La2Ta2O7Cl2 (C2/m) by the study of doping limits (r²SCAN, against HSE06's band edges) → CBM energy minus n-type Fermi-level pinning energy -0.40 eV, Fermi-level limit for hole doping, measured upward from the top of the valence band 1.24 eV
anti-K2NiF4-type Ca4P2O by r2SCAN → ρ_calc 2.62 g/cm^3, formation energy with respect to competing phases -34 meV per atom, cohesive energy of the solid 4.48 eV per atom
Cu2TeCl2 (R3) by r²SCAN+rVV10 → calculated bandgap 0.61 eV
Sc3Ge4 (Cmcm) by revTPSS → volume 18.6 Å³/atom
Cu3PSe2S2 (Pmn2_1), carriers: electrons by HSE06 without spin-orbit coupling, over all directions → effective mass of electrons 0.58 m_e
NiNb4S8 (P63/mmc) by r2SCAN → total magnetic moment per atom 0.13 Bohr magnetons per atom
Ba2Hf3O8 (C2/m), Mg at an interstitial site (Mg(i)) by r2SCAN (remark: may include the filling of a band) → E_bind (single Mg interstitial) -2.83 eV, voltage for inserting one magnesium atom -1.42 V
AlRuO4 (I4_1md) by r2SCAN → calculated direct gap E_g^dir 0.13 eV